Calculated properties

According to r2SCAN, a Cl substitutional on C adjacent to a H interstitial in 4H-SiC (space group P63mc) (at the k site of C, total magnetic moment 0 μ_B for q = +2 and 1 μ_B for q = +1) (remark: depends on the cell's size; such energies were too low in their lab check) has an E_em^vert (e⁻ capture, initial q = +2) of 0.44 eV, a vertical optical ionization energy, electron to the conduction band, initial charge state +1 of 1.48 eV, a vertical emission energy for radiative hole capture at charge state +1 of 1.13 eV and a vertical photoionization energy for hole emission from charge state +2 of 2.17 eV.
At the HISS level, a Co substitutional on Ge in rutile GeO2 (total spin moment of 1 μB in the 0 charge state and 0 μB in the -1 charge state) (remark: such values missed their lab check) shows an E_em^vert (e⁻ capture, initial q = 0) of 2.90 eV, a vertical optical ionization energy, electron to the conduction band, initial charge state -1 of 4.45 eV, a vertical emission energy for radiative hole capture at charge state -1 of 0.59 eV and a vertical photoionization energy for hole emission from charge state 0 of 2.14 eV.
At the DD-r2SCAN level, a N substitutional on O in sapphire (Al2O3) (total spin moment of 1 μB in the +2 charge state and 0 μB in the +1 charge state) (remark: the spin is unsure; such values missed their lab check) shows an E_em^vert (e⁻ capture, initial q = +2) of 5.95 eV, a vertical optical ionization energy, electron to the conduction band, initial charge state +1 of 9.81 eV, a vertical emission energy for radiative hole capture at charge state +1 of 0.34 eV and a vertical photoionization energy for hole emission from charge state +2 of 4.20 eV.
According to DD-r2SCAN, N on O's site in HfO2 (space group Pca21) (on the O site with 4 Hf neighbours at a mean 2.18 Å, net spin 0 μB at charge +5 and 1 μB at charge +4, in a metastable form at charge +4) (remark: it has rearranged away from the named sites; one charge is never the lowest (negative U); an unsure charge correction; a lower structure may be missing; such values missed their lab check) has an E_em^vert (e⁻ capture, initial q = +5) of 1.20 eV, a vertical optical ionization energy, electron to the conduction band, initial charge state +4 of 4.11 eV, a vertical emission energy for radiative hole capture at charge state +4 of 2.76 eV and a vertical photoionization energy for hole emission from charge state +5 of 5.67 eV.
At the HSE06 level, a H interstitial in rutile TiO2 (total spin moment of 0 μB in the +1 charge state and 1 μB in the 0 charge state) (remark: depends on the cell's size; the host also self-traps holes; such energies were too low in their lab check) shows a vertical emission energy for radiative hole capture at charge state 0 of 2.18 eV.
At the DD-r2SCAN level, a substitutional Se impurity adjacent to a Ni interstitial in diamond cubic Si (total spin moment of 0 μB in the +2 charge state and 1 μB in the +1 charge state) (remark: such values missed their lab check) shows an E_em^vert (e⁻ capture, initial q = +2) of 0.71 eV, a vertical optical ionization energy, electron to the conduction band, initial charge state +1 of 0.82 eV, a vertical emission energy for radiative hole capture at charge state +1 of 0.33 eV and a vertical photoionization energy for hole emission from charge state +2 of 0.44 eV.